r2SCAN+rVV10 predicts that KAgCeCl6 (space group P-31c) has an n-type DOS effective mass of 43 m_0, a 300 K effective density of conduction-band states NC of 7e+21 per cm³, a gap to the next-higher conduction band of 0.00 eV, a mh of 34 m_0, a density-of-states mass md* for holes of 21 m_0 and an effective valence band density of states (300 K) of 2.4e+21 per cm³.
r2SCAN+rVV10 predicts that Ti2Se2S (space group R-3m) has a small-sphere absorption in water over the 400–700 nm range of 14 μm²/μm³ and a small-sphere absorption in water over the 700–1350 nm range of 8.6 μm²/μm³.